[r2SCAN] PaRh2B2C (space group I4/mmm): ρ_calc = 10.64 g/cc, E_coh = 6.85 eV atom⁻¹, density of states at the Fermi energy = 0.482 per eV per atom
[r2SCAN+rVV10] Rb4Zr3Se14 (space group C2/c): net spin moment = 0.00 Bohr magnetons per atom
[r2SCAN+rVV10] K₂Mg₂Si₂O₇ (space group P-31m): calculated smallest direct band-gap energy E_g,dir = 6.11 eV
[PBEsol, on the structure from r2SCAN+rVV10, of the electrons alone, at long wavelengths] Cu₂MgSiTe₄ (space group I-42m): refractive index n (PBEsol) = 3.331, PBEsol birefringence = 0.203
[the Wannier-Mott model (on r2SCAN's masses and permittivity)] Hg₂SiTe₄ (space group I-4): exciton radius in the hydrogenic Wannier-Mott model = 77.1 angstrom, exciton binding energy in the hydrogenic Wannier model = 0.008 eV
[r2SCAN] As8O11 (space group P-1): E_f = -1.18 eV atom⁻¹
[r2SCAN+rVV10] HgI4 (space group C2/c), no spin: ρ_calc = 5.60 g/cc, E_coh = 1.44 eV atom⁻¹, density of states at the Fermi energy = 0.155 per eV per atom
[r2SCAN] Hf₆RuBi₂ (space group P-62m): ρ_calc = 13.44 g/cc, signed distance to the hull of all other phases (positive above) = 22 meV per atom, E_coh = 5.76 eV atom⁻¹, density of states at the Fermi energy = 0.60 per eV per atom
[RPBE against the same mixture] Ni₃CdZn₂ (space group P4/mmm), compare: mixture: RPBE formation energy with respect to the mixture of competing phases = 37 meV per atom
[HSE06] KSb3O4I2 (space group P1): calculated smallest direct band-gap energy E_g,dir = 3.07 eV
[r2SCAN+rVV10] BiNb₆S₈ (space group P-3): E_f = -1.16 eV atom⁻¹
[r2SCAN, of the electrons alone, at long wavelengths] KNaB10C2 (space group I4/m): refractive index = 2.380, linear birefringence = 0.055